Computed values

Fm-3m NbN(100)/P3121 B2O3(01-11) junction by r2SCAN+rVV10 (remark: this method failed a lab check: work of separation) => work of interfacial separation 0.546 J/m²
P-3m1 BaMg2P2(0001) with a Pm-3m KMgF3(110) overlayer by r2SCAN+rVV10 with HSE06 band edges => valence-band edge of KMgF3 above that of BaMg2P2 -6.78 eV, conduction-band edge of KMgF3 above that of BaMg2P2 1.26 eV
Pm-3m BaNbO3(110)/Pnnm CaBr2(010) junction by r2SCAN+rVV10 => smallest cross-interface atomic separation 2.15 Å, dipole-induced potential shift at the interface -0.735 eV
bilayer with GeSe on top of SnS2 by r2SCAN+rVV10 with HSE06 band edges (remark: unreliable, as it has next to no gap; this method failed a lab check: barrier for holes) => valence-band edge of SnS2 above that of GeSe -1.94 eV
C2/m Al2O3(100)/R-3 In6WO12(11-20) junction by r2SCAN+rVV10 => work of interfacial separation 0.862 J/m², smallest cross-interface atomic separation 1.90 Å, dipole-induced potential shift at the interface 0.304 eV
P4/nmm LaSF(001) with a Fm-3m KBr(100) overlayer by r2SCAN+rVV10 with HSE06 band edges => valence-band edge of KBr above that of LaSF -0.285 eV, conduction-band edge of KBr above that of LaSF 2.88 eV
Nb5Al (Cmmm) by r2SCAN => density 7.71 g/cm^3, energy relative to competing phases 43 meV atom⁻¹, E_coh 6.07 eV atom⁻¹, total DOS at the Fermi energy 0.84 per eV per atom
P4/nmm CaHBr(001) with a F-43m InP(100) overlayer by r2SCAN+rVV10 with HSE06 band edges => valence-band edge of InP above that of CaHBr 2.44 eV, conduction-band edge of InP above that of CaHBr -1.33 eV
CsCl-type HfCo, partner: MgO(001), face: (0 0 1) by a learned potential, on a structure that it relaxed and DFT didn't => work of adhesion W_ad with MgO(001) from a machine-learning potential (structure relaxed with that potential, not DFT) 2.00 J/m², wetting ratio with MgO(001) from a machine-learned potential (structure relaxed with that potential, not with DFT) 0.37
Pt(111) on a Zr-terminated SrZrO3(101) (orthorhombic perovskite structure) substrate by r2SCAN+rVV10 (remark: this method failed a lab check: a work of adhesion's change between two substrates) => work of separation (WoS) 1.45 J/m², metal–substrate work of adhesion W_a (not exceeding 2σ_metal) 1.45 J/m², Young's contact angle 108 °
Fm-3m PbS(100) on I-42d SiO2(001) by r2SCAN+rVV10 with HSE06 band edges => valence-band edge of PbS above that of SiO2 4.09 eV, conduction-band edge of PbS above that of SiO2 -3.30 eV
Fm-3m AgCl(110)/C2/c NdNbO4(010) junction by r2SCAN+rVV10 => work of interfacial separation 0.627 J/m², smallest cross-interface atomic separation 2.32 Å, dipole-induced potential shift at the interface 0.315 eV